Calculated properties

We ran optB88-vdW//rev-vdW-DF2 on the surface reaction CH$_3$CH$_2$I_ads → CH$_2$CH$_2$I_ads + H_ads on Ru(0001) with 2.0 × 10¹⁴ cm⁻² of preadsorbed CH$_2$CHCHCH$_2$ (slab cell with a surface area of 1.02 nm²) (remark: the same calculation in rev-vdW-DF2 missed its lab check on clean surfaces' barriers; any barrier to entering the layer is left out; the saddle is mainly another motion than the bond's breaking; further bonds break past the saddle; the top lies below the separated reactants or products) and found that its energy of the activated complex relative to the reactant in the gas phase is -1.13 eV.